Computed values

crystal; method; remark; result
reaction cyclo[CH(SiCl)CHCHCHCH]* → (Cp)* + SiCl* on Si/Ti-terminated C54-TiSi2(131) (axes a < b < c); rev-vdW-DF2; "this method missed its lab check; an earlier saddle may be higher"; activation barrier relative to the adsorbed reactant 0.18 eV
surface reaction SiH(ads) → H(ads) + Si(ads) on Mo(111); RPBE//rev-vdW-DF2; -; activation barrier relative to the adsorbed reactant 0.16 eV
surface reaction SiH(ads) → H(ads) + Si(ads) on Ir(211); r2SCAN+rVV10//rev-vdW-DF2; the same calculation in rev-vdW-DF2 missed its lab check; activation barrier relative to the adsorbed reactant 0.29 eV
the reaction CH3NC(CH3)NCH* → CH3NC(CH3)NC* + H* on Ru(10-15); RPBE//rev-vdW-DF2; -; activation barrier relative to the adsorbed reactant 0.18 eV
surface reaction OH(ads) → H(ads) + O(ads) on Si-terminated t-MoSi2(112), t = tetragonal; rev-vdW-DF2; "this method missed its lab check; the surface itself rearranges"; activation barrier relative to the adsorbed reactant 1.49 eV
decomposition of Ti(CH3CH(CH3)O)3* to Ti(CH3CH(CH3)O)2* and CH3CH(CH3)O* on the aluminum-terminated (110) surface of Al3Ti; r2SCAN+rVV10//rev-vdW-DF2; "the same calculation in rev-vdW-DF2 missed its lab check; may include the slab's own magnetism"; activation barrier relative to the adsorbed reactant 0.92 eV
Ti(HCl)NCl2* dissociation into TiNCl2* and HCl* on the N/Ti-terminated TiN(100) surface; optB88-vdW//rev-vdW-DF2; "the same calculation in rev-vdW-DF2 missed its lab check; a bond is so stretched that an adsorbate may be little more than its pieces; freeing the products takes more than this barrier; a reactant or product has no intact minimum"; activation barrier relative to the adsorbed reactant 0.05 eV
dissociation of adsorbed CH3NCH2 into adsorbed CH3N and CH2 on the Si-terminated CoSi2(111) surface; optB88-vdW//rev-vdW-DF2; the same calculation in rev-vdW-DF2 missed its lab check; "activation barrier relative to the adsorbed reactant 1.02 eV; E_TS − E(gas-phase reactant) -0.45 eV"